Calculated properties

Crystal & Space group & Functional & CBM effective mass [m_0] \\
\hline
YInSe$_3$ & P2$_1$/m & HSE06 & 0.26 \\
KRbNa$_2$Cd$_2$Te$_4$ & C222 & TASK & 0.27 \\
Ba$_2$Pb$_2$SbSe$_2$Br & I4/mmm & HLE16 & 0.29 \\
KInO$_2$ & P$\bar{3}$m1 & LDA & 0.30 \\